Task: estimate the transition-state theory on rev-vdW-DF2//r2SCAN+rVV10 (no better than guessing on published processes) result for the initial uptake of tetrakis(dimethylamido)hafnium after the inhibitor acetic acid (100 Pa; a layer with a one-molecule gap in each cell wherever it stays) on clean tungsten (110) versus OH-terminated amorphous TiO2 (4.1 OH/nm²) (p_precursor = 10 Pa) (remark: this method missed its lab check on sticking probabilities; first steps on ideal surfaces, not a film's selectivity; one patch of a glass that a learned potential made; the limits are for a further step that takes 1 s or no time; this approach missed its lab check on selectivity; uptake on TiO2 may be too high; uptake on W(110) is rough).
Answer: lower estimate of log10 of the relative uptake rate, W(110) vs. TiO2, at T = 350 °C -25.2 and log10(uptake rate on W(110) / uptake rate on TiO2) at 350 °C, upper limit -23.1